Simulation summary

Compound; Symmetry; System; Functional; Result
Ag7AlF12; P-1, no. 2; -; r2SCAN and HSE06; "optical permittivity ε_opt 4.63; ionic dielectric constant ε_ion 8.29; optical index n 2.15; optical anisotropy Δn 0.802; normal-incidence reflectivity from ε∞ 0.133; αe 35.5 Å³ per formula unit"
CaHPO4; P1, no. 1; -; r²SCAN; "electron Fröhlich coupling constant 2.79; polaron binding energy E_pol (electron) 197 meV; m*_pol (electron) 0.95 m0; hole Fröhlich parameter αh 13.7; mean longitudinal optical phonon energy 68 meV"
FeSi-type RhSn; -; -; r²SCAN; "unscreened plasma frequency 1.9 eV; ⟨v_F²⟩^(1/2) 0.32 ×10⁶ m/s; ħω_ln 14 meV; Allen–Dynes root-mean-square phonon frequency ω2 16 meV; λ⟨(ħω)²⟩ 40 meV²; phonon energy at 50% of the integrated e-ph coupling strength λ 15 meV"
CsSbS6; P21/c, no. 14; -; r2SCAN and r2SCAN+rVV10; total (electronic + ionic) dielectric constant 8.5
monoclinic InSe; C2/m; -; r²SCAN; "Fröhlich α for holes 0.54; electron Fröhlich coupling constant 0.49"
Ba2MnTeO6; Fm-3m, no. 225; at 300 K; r2SCAN+U; "lattice thermal conductivity 5.9 W/m·K; monoisotopic lattice thermal conductivity 6.0 W/m·K; lattice thermal conductivity at a crystallite size of 100 nm 4.3 W/m·K; phonon thermal diffusivity 2.4 mm²/s; CV 2.44 MJ/(m³ K); heat-capacity-weighted phonon–phonon linewidth in per cent of frequency 1.5"
AgInW2O8; P2/c, no. 13; at 600 K; r²SCAN; "phonon thermal conductivity along the a axis 1.0 W/m·K; κ_lat (b axis) 1.2 W/m·K; c-axis lattice thermal conductivity 2.0 W/m·K"
Ta2Se; P4/nmm, no. 129; -; r2SCAN+rVV10; "dω_max/dP 3.3 cm-1/GPa; Grüneisen parameter of the highest-frequency mode 1.01; minimum of −∂ln ωi/∂ln V over modes with ωi ≥ 50 cm-1 0.28; bulk modulus of elasticity 67 GPa"